amorphous InGaZnO₄, O atom (bonded to 1 In, 1 Ga and 1 Zn at 1.88 to 2.13 Å), defect-free quenched configuration #8
functional: HSE06 on r²SCAN geometries
remark: such values missed their lab check; a learned potential made the glass
nuclear quadrupole coupling constant C_Q of ¹⁷O: 3.55 MHz

amorphous oxide with a metal composition of In:Ga:Zn = 4:1:1, O atom (bonded to 3 In and 1 Ga; 2.61 Å from the defect) at an O vacancy holding two H (charge +2; as one H on metal and a hydroxyl; the missing O was bonded to 3 In and 1 Zn; nearest metals Zn at 1.9 Å, In at 2.1 Å, In at 2.2 Å, In at 2.4 Å and In at 3.6 Å)
functional: r2SCAN meta-GGA
remark: such values missed their lab check; a learned potential made the glass
nuclear quadrupole coupling constant C_Q of ¹⁷O: 2.80 MHz
quadrupole asymmetry parameter η: 0.69

In-Zn-O in the amorphous phase (In:Zn at. ratio 1:3), O atom (neighbours Zn at 1.95 Å (which has 4 O), Zn at 2.13 Å (4 O), In at 2.18 Å (5 O), In at 2.30 Å (6 O); 2.21 Å from the defect) at an O vacancy (charge +2; the missing O was bonded to 1 In and 4 Zn; nearest metals Zn at 2.0 Å, Zn at 2.0 Å, In at 2.3 Å, Zn at 2.8 Å and Zn at 2.9 Å)
functional: r2SCAN meta-GGA
remark: such values missed their lab check; a learned potential made the glass
nuclear quadrupole coupling constant C_Q of ¹⁷O: 2.54 MHz
quadrupole asymmetry parameter η: 0.59

amorphous In-Ga-Zn oxide (In:Ga:Zn = 1:2:1), O atom (bonded to 3 Ga; 3.04 Å from the defect) at interstitial H (charge +1; as a hydroxyl; nearest metals Zn at 2.5 Å, Zn at 2.5 Å, Zn at 2.5 Å, Ga at 3.2 Å and Ga at 3.2 Å)
functional: HSE06 on r²SCAN geometries
remark: such values missed their lab check; a learned potential made the glass
nuclear quadrupole coupling constant C_Q of ¹⁷O: 5.87 MHz